Simulation summary

compound  space group  system  theory  average Poisson strain [%]
tetragonal Ag2 Li1 S4 Sb1  I-4  +1% [110] uniaxial strain  HSE06  -0.335
tetragonal Al3 Ga1 P2 Sb2  P-4m2  +1% [001] uniaxial strain  r2SCAN  -0.311
ScInGaN3  P3m1  +1.5% uniaxial strain along [0001]  r2SCAN  -0.265
rutile GeO2  P42/mnm  +0.8% uniaxial strain along [110]  r2SCAN  -0.088
Hf2CN4  P-3m1  -2% uniaxial strain along [0001]  HSE06  0.590
Mg2CdZnO4  R3m  +3% uniaxial strain along [0001]  PBEsol  -0.739
MAX-phase Zr2InN  -  -0.75% [0001] uniaxial strain  r2SCAN  0.229
rhombohedral zinc silicon nitride (ZnSiN2)  R-3m  +0.5% [0001] uniaxial strain  r2SCAN  -0.068
rhombohedral lead cadmium tin sulfide (Pb3CdSnS5)  R3m  -1% [0001] uniaxial strain  HSE06  0.332
trigonal Ir-Ni compound Ir2Ni  P-3m1  -2% [11-20] uniaxial strain  r2SCAN  0.510
VCrIr3Mn3  P-6m2  -2% uniaxial strain along [11-20]  PBEsol  0.549
trigonal S3 Se5 Sn3 Ti1  P3m1  +1.6% [1-100] uniaxial strain  rVV10  -0.419
CaLaPd2As2  P-3m1  +3.6% uniaxial strain along [11-20]  r2SCAN  -1.218
3R-tungsten(IV) sulfide  R3m  -0.5% [11-20] uniaxial strain  r2SCAN+D3(BJ)  0.105
1T-HfS2  P-3m1  +1% uniaxial strain along [1-100]  r2SCAN+D3(BJ)  -0.172
MgGa2HfO6  R3  -1.2% uniaxial strain along [11-20]  r2SCAN  0.408